Simulation summary

A (100)-oriented film of nickel disulfide (about 9 Å thick, with Se for the outermost S) was studied in HSE, where its calculated band-gap energy equals 0.00 eV. Within HSE, the (010) surface of MgHgZnTe3 in Cm (6.7 Å film) is found to have a calculated band-gap energy of 2.37 eV. Within HSE, RhPt2Bi4 (001) in #12 (18.2 Å film) is found to have a calculated band-gap energy of 0.00 eV. The (11-20) surface of Co4Pd in R-3m (5.1 Å film) was studied in HSE, where its calculated band-gap energy equals 0.00 eV. Within r²SCAN, Sc5RhAg4 (101) in #123 (13.0 Å film) is found to have a calculated band-gap energy of 0.00 eV. Within HISS+SOC, HgZn2S2Te (100) in #44 (8.0 Å film) is found to have a calculated band-gap energy of 2.72 eV. HfTa2TiSi2 in #26 was studied in HSE, where its calculated band-gap energy equals 0.00 eV. MgLaPt (100) in #129 (4.2 Å film) was studied in HSE, where its calculated band-gap energy equals 0.00 eV. Within HISS, AgIn (100) in #11 (6.5 Å film) is found to have a calculated band-gap energy of 0.00 eV. Within BEEF-vdW, a (11-20)-oriented film of Sr2AsI (about 9 Å thick (on the ordered crystal's own axes)) is found to have a calculated band-gap energy of 0.90 eV. InBN2 (110) in #122 (4.8 Å film) was studied in HSEsol, where its calculated band-gap energy equals 1.45 eV. Ga5NP4 in #44 was studied in PBEsol+D3(BJ), where its calculated band-gap energy equals 0.29 eV. Within HSE, Fe5CoPt4 (110) in #47 (8.6 Å film) is found to have a calculated band-gap energy of 0.00 eV. Within HSE, La3RhNi2Sn3 in #189 is found to have a calculated band-gap energy of 0.00 eV. Within MGGAC, NaAcPo2 in #166 is found to have a calculated band-gap energy of 2.10 eV. AuCuIn (001) in #139 (6.8 Å film) was studied in HSE, where its calculated band-gap energy equals 0.00 eV. Within GGA-PBEsol, Cs3RbK2Sb2 (11-20) in #156 (6.1 Å film) is found to have a calculated band-gap energy of 0.19 eV. Within HSE, In3GaPAs3 in P3m1 is found to have a calculated band-gap energy of 0.52 eV. Within r²SCAN, ZrTaW2C4 (010) in #11 (4.7 Å film) is found to have a calculated band-gap energy of 0.00 eV. CuAsSe (100) in #62 (5.8 Å film) was studied in r²SCAN, where its calculated band-gap energy equals 0.00 eV. Within N12, Y4Au2InGa in #12 is found to have a calculated band-gap energy of 0.00 eV. A (100)-oriented film of barium thioaluminate (about 8 Å thick (on the ordered crystal's own axes)) was studied in HISS, where its calculated band-gap energy equals 5.02 eV. Within r²SCAN, Cr3N2 (0001) in #167 (4.7 Å film) is found to have a calculated band-gap energy of 0.00 eV. V6CrGa in #200 was studied in HSE, where its calculated band-gap energy equals 0.00 eV. The (101) surface of Mg3PtAu2 in P4/mmm (6.0 Å film) was studied in r²SCAN, where its calculated band-gap energy equals 0.00 eV. Within DFT-LDA, Ag2IrCu21 in #10 is found to have a calculated band-gap energy of 0.00 eV. Within GGA-PBEsol, TiMo2 (110) in #139 (6.6 Å film) is found to have a calculated band-gap energy of 0.00 eV. Within r²SCAN, TiNbCAs (11-20) in #187 (6.5 Å film) is found to have a calculated band-gap energy of 0.00 eV. Within AM05, SnAg in #194 is found to have a calculated band-gap energy of 0.00 eV. BiSO in #139 was studied in HSEsol+SOC, where its calculated band-gap energy equals 0.83 eV. Within HSE, Sr3Ga2O6 (101) in #139 (3.8 Å film) is found to have a calculated band-gap energy of 3.49 eV. A (001)-oriented film of Ir2In5 (about 11 Å thick) was studied in optPBE-vdW, where its calculated band-gap energy equals 0.00 eV.